r2SCAN gives an H on metal at an O vacancy holding one H (charge +1) in amorphous In-Zn-O with In:Zn = 5:1 (remark: such values missed their lab check, which had only other elements; a learned potential made the glass; some sites include a lasting rearrangement of the glass) a mean magnitude of the ²H quadrupolar coupling constant C_Q over 21 sites of 0.046 MHz, a ²H quadrupole coupling e²qQ/h (C_Q), smallest magnitude among 21 sites of 0.014 MHz, a largest absolute ²H quadrupole coupling constant C_Q among 21 sites of 0.078 MHz, a 1σ variation over 21 sites in the unsigned ²H NMR quadrupolar coupling C_Q of 0.014 MHz, a ⟨abs(C_Q)⟩ of ²H over 10 sites bonded to 2 In of 0.048 MHz and a ⟨abs(C_Q)⟩ of ²H over 4 sites bonded to 3 In of 0.043 MHz. HSE06 on r2SCAN geometries gives an H on metal at an O vacancy holding one H (charge -1; with two electrons trapped on metals) in amorphous In-Zn-O with In:Zn = 1:2 (remark: such values missed their lab check, which had only other elements; a learned potential made the glass; most sites may ionize in a larger cell; some sites include a lasting rearrangement of the glass; most sites are probably less stable than at charge +1) a mean magnitude of the ²H quadrupolar coupling constant C_Q over 24 sites of 0.054 MHz, a ²H quadrupole coupling e²qQ/h (C_Q), smallest magnitude among 24 sites of 0.031 MHz, a largest absolute ²H quadrupole coupling constant C_Q among 24 sites of 0.087 MHz, a 1σ variation over 24 sites in the unsigned ²H NMR quadrupolar coupling C_Q of 0.013 MHz, a mean abs(C_Q) of ²H over 3 sites coordinated by 2 In and 1 Zn of 0.042 MHz and a mean abs(C_Q) of ²H over 7 sites coordinated by 1 In and 1 Zn of 0.051 MHz. HSE06 ΔSCF on r2SCAN+rVV10 geometries predicts that an F atom (bonded to W; F-W 1.83 Å; one of 2 alike) of intact adsorbed WF6 on clean monoclinic ZrO₂(-111) surface (adsorbate coverage of 0.75 per nm²) (remark: not checked against measurements; at best metastable, as a reacted form is lower; less sure, as electrons probably drifted into a level that the hole pulls down) has a ΔBE(F 1s) vs. F bonded to W in WF₆(g) of -2.27 eV. r2SCAN on HSE06 geometries gives Ti on Hf's site next to a vacancy of O in HfSiO4 [I41/amd] (charge +1, spin 1/2, about Cs symmetry, nucleus: O with 1 Si at 1.62 Å, 1 Ti at 2.07 Å and 1 Hf at 2.29 Å, 2.07 Å from the atom with the most spin, mean of 2 alike) a net spin within the atom's Voronoi cell of 0.003 electrons. HSE06 gives Ge on Cd's site in zinc-blende CdTe [F-43m] (net spin 0 μB at charge +2 and 1 μB at charge +1) (remark: such energies were too low in their lab check) a vertical emission energy for radiative capture of an electron by the defect in charge state +2 of 0.59 eV, a vertical electron photoionization energy of the defect in charge state +1 of 1.35 eV, a vertical emission energy for radiative hole capture at charge state +1 of 0.16 eV and a vertical optical ionization energy, hole to the valence band, initial charge state +2 of 0.92 eV. PBEsol on HSE06 geometries gives the Al–N complex (AlSi–NO) in sinoite (disilicon dinitride oxide) (charge 0, spin 1, about C1 symmetry, nucleus: N with 2 Si at 1.69 Å and 1 Al at 1.79 Å, 2.89 Å from the atom with the most spin, mean of 2 alike) (remark: the sign means little, as η is near 1) a quadrupolar coupling constant C_Q for nitrogen-14 of -1.04 MHz. r2SCAN gives a pair of substitutional manganese (replacing cobalt) and interstitial hydrogen atoms in cobalt metal (Co) [Fm-3m, #225] (108-site cell, d_pair = 3.95 Å, 1 host neighbor in common, CN(H–Co) = 6) a closest H-Co contact of 1.78 Å. DD-PBE0 gives one F atom replacing one O atom in amorphous In-Ga-Zn oxide (In:Ga:Zn atomic ratio 3:2:1) (at an O position whose bonds measured 1.86 and 1.95 Å to Ga and 2.15 Å to In before the defect was introduced) (remark: a learned potential made the glass; not checked against measurements; one site in one model; a lower form exists; includes a lasting rearrangement of the glass) a Fermi level, counted upwards from the conduction band minimum, at which the ion takes two electrons and parts into a neutral O vacancy and a distant ion (charge +1) of 0.58 eV.